Calculations on the monoclinic ordered Cd0.25Zn0.75O(010) surface in Cm (slab thickness = 8.3 Å) with PBE (remark: doubtful: it includes the strain energy of another functional's geometry) yield a surface energy of 0.95 J/m².
Calculations on the orthorhombic In3PAs2(100) surface in Imm2 (slab thickness = 8.5 Å) with PET-OMAD-S (machine-learned potential) yield a surface energy of 0.57 J/m².
With MACE-MPA-0 (machine-learned potential), we obtain for Pt3Pd2 in C2/m an energy of formation of -0.03 eV per atom.
Calculations on orthorhombic HfZrTi2O8 in C222 with LDA yield a mean distance from Hf to its 6 nearest neighbours of 2.042 Å.
Calculations on the (100) surface of Sr2MgB2O6 in C2/m (3.9 Å film) with RPBE yield an electron affinity of 0.48 eV.
Calculations on orthorhombic Ga5AlAs6 in C222 with MACE-MPA-0+D3(BJ) (machine-learned potential) yield a volume of 22.8 Å³ per atom.
With PBE, we obtain for the (001) surface of rock-salt VC in Fm-3m (12.5 Å film) a calculated band gap of 0.00 eV. In experiments on bulk VC (NaCl type, Fm-3m), the band gap is 0 eV (a metal, no gap).
With HSE06@PBE, we obtain for the monoclinic InGaPAs(010) surface in Cm (slab thickness = 6.1 Å) a calculated band gap of 0.97 eV.
With PET-OMat-S (machine-learned potential), we obtain for the B27 TiSi(010) surface (slab thickness = 3.6 Å) a surface energy of 1.90 J/m².
With PBEsol, we obtain for the trigonal ordered CdS0.5Te0.5(11-20) surface in P3m1 (slab thickness = 6.5 Å) a surface energy of 0.26 J/m².
With PBE, we obtain for rhombohedral Ag3Zn2 in R-3m a density of states within about 0.4 eV of the Fermi level of 0.285 states/eV per atom.
With PBEsol, we obtain for the epsilon-Au3In(100) surface (slab thickness = 9.4 Å) a density of states within about 0.2 eV of the Fermi level of 0.371 states/eV per atom.
Calculations on the orthorhombic Fe2PtNi(110) surface in Pmmm (slab thickness = 6.3 Å) with PBEsol yield a surface energy of 2.22 J/m².
Calculations on the monoclinic RuNiGe2(001) surface in P21 (slab thickness = 4.7 Å) with PBE (remark: doubtful) yield a density of states within about 0.2 eV of the Fermi level of 0.456 states/eV per atom.
With PBEsol, we obtain for the monoclinic Pb3Se2Te(010) surface in C2/c (slab thickness = 13.2 Å) an ionization potential of 4.67 eV.
With SevenNet-l3i5 (machine-learned potential), we obtain for the NiAs-type ZrTe(11-20) surface (slab thickness = 5.6 Å) a surface energy of 0.85 J/m².